DFT results

Compound, Space group, Case, Theory, Remark, Result
Ca2HgF6, Immm, -, r²SCAN, -, lowest optical-branch frequency at the BZ center (negative for an imaginary mode) 97.59 cm^-1; average high-frequency dielectric constant 2.522; mean long-wavelength refractive index 1.588
BaAg2SiSe4, I-42m, -, HISS, -, lowest optical-branch frequency at the BZ center (negative for an imaginary mode) 23.90 cm^-1
ZrTaRh2, P4/mmm, -, r²SCAN, -, lowest optical-branch frequency at the BZ center (negative for an imaginary mode) 96.27 cm^-1
NaCuS, #187, -, DFT-LDA, -, lowest optical-branch frequency at the BZ center (negative for an imaginary mode) 139.7 cm^-1
L12 TaIr₃, -, external pressure of 6 GPa, HISS, -, lowest optical-branch frequency at the BZ center (negative for an imaginary mode) 140.5 cm^-1
BaIrGe, P4/nmm, -, GGA-PBEsol, -, lowest optical-branch frequency at the BZ center (negative for an imaginary mode) 68.74 cm^-1
TiNi₅, #65, "-3% strain along [001], no Poisson relaxation", GGA-PBEsol, -, lowest optical-branch frequency at the BZ center (negative for an imaginary mode) 184.0 cm^-1
HfZrMoCo, #99, at the lattice parameters of HfZrMoRh, r²SCAN, -, lowest optical-branch frequency at the BZ center (negative for an imaginary mode) 90.64 cm^-1
CaZnSSe, Pmm2, -, r²SCAN, -, lowest optical-branch frequency at the BZ center (negative for an imaginary mode) 64.29 cm^-1
α-tin monosulfide, #62, -, r²SCAN, -, lowest optical-branch frequency at the BZ center (negative for an imaginary mode) 38.27 cm^-1
HfZr₂Zn₃, #123, -, HSE, -, lowest optical-branch frequency at the BZ center (negative for an imaginary mode) 87.18 cm^-1
Sr₂AgAu₄Sb₃, #115, at the lattice parameters of Ba₂AgAu₄Sb₃, r²SCAN, -, lowest optical-branch frequency at the BZ center (negative for an imaginary mode) -40.97 cm^-1
zirconium nitride, #189, under biaxial strain of +2.4% in the (0001) plane, PET-OMAD-S (machine-learned potential), -, lowest optical-branch frequency at the BZ center (negative for an imaginary mode) 148.5 cm^-1
zirconium trisulfide, #11, uniaxial strain ε = +1.5% along [010], HSE06+D3(BJ), -, lowest optical-branch frequency at the BZ center (negative for an imaginary mode) 86.01 cm^-1
BaCu3O4, Cmmm, "+3% biaxial strain in the (010) plane, other dimensions held", GGA-PBEsol, -, lowest optical-branch frequency at the BZ center (negative for an imaginary mode) 85.53 cm^-1
CaLaPd₂As₂, #164, -, GGA-PBEsol, -, lowest optical-branch frequency at the BZ center (negative for an imaginary mode) 56.14 cm^-1; phonon-limited basal-plane resistivity at 300 K 14.89 uOhm cm; ρ_ph(300 K) along c 378.9 uOhm cm; electron-phonon coupling parameter 0.249; conduction-electron mean free path at 300 K 12.57 nm
chromium monogermanide, #198, under biaxial strain of +1% in the (001) plane, GGA-PBEsol, -, lowest optical-branch frequency at the BZ center (negative for an imaginary mode) 130.5 cm^-1
BaBi₂O₄, #12, external pressure of 6 GPa, rVV10, -, lowest optical-branch frequency at the BZ center (negative for an imaginary mode) 43.96 cm^-1
La2VNiO6, R-3, -, r²SCAN, not the ground state, lowest optical-branch frequency at the BZ center (negative for an imaginary mode) 62.48 cm^-1
Zr4NiCo, I422, -, GGA-PBEsol, -, lowest optical-branch frequency at the BZ center (negative for an imaginary mode) 106.1 cm^-1
MoPd₃, #166, +2.25% [1-100]/[11-20] shear strain, r²SCAN, -, lowest optical-branch frequency at the BZ center (negative for an imaginary mode) 67.94 cm^-1
SrSnS₂, #8, -, GGA-PBEsol, -, lowest optical-branch frequency at the BZ center (negative for an imaginary mode) -33.56 cm^-1
AgTlTe, #129, -, MACE-MPA-0 (machine-learned potential), -, lowest optical-branch frequency at the BZ center (negative for an imaginary mode) 20.89 cm^-1
InGaPAs, #160, -, r²SCAN, -, lowest optical-branch frequency at the BZ center (negative for an imaginary mode) 43.39 cm^-1
VTa₂Mo, #123, -, GGA-PBEsol, -, lowest optical-branch frequency at the BZ center (negative for an imaginary mode) 93.16 cm^-1; phonon-limited basal-plane resistivity at 300 K 13.18 uOhm cm; ρ_ph(300 K) along c 13.01 uOhm cm; electron-phonon coupling parameter 0.736; conduction-electron mean free path at 300 K 4.514 nm
InGa₃As₂Sb₂, #38, external pressure of 2 GPa, GGA-PBEsol, -, lowest optical-branch frequency at the BZ center (negative for an imaginary mode) 34.63 cm^-1
Cs₃TaTe₂Po₂, #42, -, r²SCAN, -, lowest optical-branch frequency at the BZ center (negative for an imaginary mode) 23.59 cm^-1
ScZn₄Al, #216, -, r²SCAN, -, lowest optical-branch frequency at the BZ center (negative for an imaginary mode) 77.95 cm^-1
Cs₂SnCl₄Br₂, #139, -, r²SCAN, -, lowest optical-branch frequency at the BZ center (negative for an imaginary mode) 37.30 cm^-1
In₅P₄As, #44, -, GGA-PBEsol, -, lowest optical-branch frequency at the BZ center (negative for an imaginary mode) 48.32 cm^-1; average lattice thermal conductivity at 300 K 33.05 W/m·K; isotropic average of the lattice thermal conductivity tensor at 300 K in the absence of isotopic disorder 33.17 W/m·K
Ta₂Nb₃VC₆, #156, -, GGA-PBEsol, -, lowest optical-branch frequency at the BZ center (negative for an imaginary mode) 88.72 cm^-1
Zn₂HfO₄, #12, -, GGA-PBEsol, -, lowest optical-branch frequency at the BZ center (negative for an imaginary mode) 79.17 cm^-1; average high-frequency dielectric constant 4.258; mean long-wavelength refractive index 2.064